{"formula": "brown phase BaNd₂CuO₅", "xc": "r²SCAN", "spin polarisation of the current along its most favourable direction [%]": 0.00, "maximal altermagnetic spin-splitting energy [eV]": 0.00, "mean altermagnetic band splitting [eV]": 0.000, "energy of the lowest non-altermagnetic order relative to the lowest altermagnetic order [meV per magnetic atom]": -1.5}
{"formula": "NiInGaO₄", "sg": "C2/c, monoclinic", "xc": "r²SCAN+U", "maximum local moment m_max [Bohr magnetons]": 1.71, "μ_0M_s [T]": 0.00, "min(E_non-FM) − EFM [meV per magnetic atom]": -31.4}